KNaSe2O7 [P-1, No. 2]; r2SCAN; energy of the self-trapped hole level above the valence band maximum 2.46 eV; E_ST (hole) 1.001 eV
Li2CaSiO4 [I-42m, No. 121]; r2SCAN; energy of the self-trapped hole level above the valence band maximum 2.28 eV; E_ST (hole) 0.73 eV
Ba3SbBO3 [P63/mmc, No. 194]; r2SCAN; energy of the self-trapped hole level above the valence band maximum 0.58 eV; E_ST (hole) 0.13 eV; energy level above the VBM of a hole self-trapped on O 0.00 eV
Na2SO3 [P-3]; r2SCAN; energy of the self-trapped hole level above the valence band maximum 3.11 eV; E_ST (hole) 1.31 eV
Sc6WO12 (scandium tungsten oxide) [R-3, No. 148]; r2SCAN; energy of the self-trapped hole level above the valence band maximum 1.90 eV; E_ST (hole) 0.60 eV; energy level above the VBM of a hole self-trapped on O 1.90 eV
YHfF7 [P21]; r2SCAN; energy of the self-trapped hole level above the valence band maximum 4.39 eV; E_ST (hole) 2.077 eV
Li4P2O7 [P-1]; r2SCAN; energy of the self-trapped hole level above the valence band maximum 3.26 eV; E_ST (hole) 1.345 eV
MgSn2O5 (magnesium tin oxide) [Cmcm, No. 63]; r2SCAN; energy of the self-trapped hole level above the valence band maximum 2.09 eV; E_ST (hole) 0.787 eV
GaNbO4 (gallium niobium oxide) [C2/m, No. 12]; r2SCAN; energy of the self-trapped hole level above the valence band maximum 1.80 eV; E_ST (hole) 0.573 eV
Ba2CuO2Br [R-3m, No. 166]; r2SCAN; energy of the self-trapped hole level above the valence band maximum 1.07 eV; E_ST (hole) 0.48 eV
Ra3Y(BO3)3 [R-3, No. 148]; r2SCAN; energy of the self-trapped hole level above the valence band maximum 2.05 eV; E_ST (hole) 0.835 eV
Li2SiOS2 [Cmc21, No. 36]; r2SCAN; energy of the self-trapped hole level above the valence band maximum 1.33 eV; E_ST (hole) 0.38 eV
SbPO4 [P21/m, No. 11]; r2SCAN+rVV10; energy of the self-trapped hole level above the valence band maximum 1.60 eV; E_ST (hole) 0.425 eV
Bi2(TeO3)3 [P21/c]; r2SCAN; energy of the self-trapped hole level above the valence band maximum 1.74 eV; E_ST (hole) 0.39 eV
Cs2LiAsO4 [Cmc21]; r2SCAN; energy of the self-trapped hole level above the valence band maximum 2.24 eV; E_ST (hole) 0.82 eV
ScAlO3 perovskite [Pnma, No. 62]; r2SCAN; energy of the self-trapped hole level above the valence band maximum 1.77 eV; E_ST (hole) 0.429 eV